First-principles data

ferroelectric orthorhombic HfO2, complex of a F-on-O substitution and a Si-on-Hf substitution (FO–SiHf), charge 0, spin 1/2, on the O site with 3 Hf at a mean 2.10 Å, about C1 symmetry, nucleus: O with 1 Si at 1.69 Å and 2 Hf at 2.17 to 2.34 Å, 1.69 Å from the atom with the most spin
functional: PBEsol on HSE06 geometries
remark: this charge is never the stable one; the electron may be partly the host's own
¹⁷O Fermi contact term: -77.9 MHz
¹⁷O dipolar hyperfine coupling T (A∥ = a_iso + 2T): -10.5 MHz
CQ(¹⁷O): -3.65 MHz
atomic spin population (Voronoi partitioning): 0.071 electrons